DFT results

NaLuO2 (I41/amd)
functional: DFT-PBEsol
density: 7.524 g/cm³
mean distance to the nearest neighbour: 2.235 Å
lattice constant a: 4.517 Å
lattice constant c: 9.950 Å
mean distance from the Lu site to its 6 nearest neighbours: 2.257 Å

C4H6S (C2/c)
functional: r2SCAN+D3(BJ)
density: 1.261 g/cm³
mean distance to the nearest neighbour: 1.176 Å
lattice constant b: 7.342 Å
lattice constant c: 9.577 Å
β of the conventional cell: 101.4 °
mean distance from the S site to its first shell of neighbours: 1.618 Å